At the the Bethe-Salpeter equation (on r2SCAN's bands) level, As₂SO₆ (space group C2) shows a lowest singlet exciton binding energy from the Bethe–Salpeter equation of 1.025 eV, an energy offset ΔE of the lowest optically bright exciton from the lowest singlet state of 0.000 meV, a splitting between the lowest singlet and the first non-dark singlet of 0.000 meV, a total oscillator strength density of the lowest-lying bright exciton of 2.67 per nm³, a first bright exciton's oscillator strength in its most strongly absorbed polarisation of 8.0 per nm³ and an exciton singlet–triplet splitting of 814.5 meV.